PBE+D3(BJ) gives a sheet of ZrSn₃Se₈ (space group No. 164) (layer count 1) a calculated Eg (direct) of 0.243 eV.
PBE gives SnSiO4 (space group P21) a ΔEf of -2.05 eV/atom.
PET-MAD-S 1.6 (machine-learned potential) gives Sn2Si9Ge (space group Fmm2) a longitudinal sound speed in the polycrystalline material of 6.014 km/s, a polycrystalline transverse sound velocity of 3.312 km/s and an elastic-constant Debye temperature TD of 382.2 K.
SevenNet-l3i5 (machine-learned potential) predicts that the (112̄0) HfMoCN surface (space group No. 156) (4.5 Å thick film) has a γ_surf of 2.24 J/m².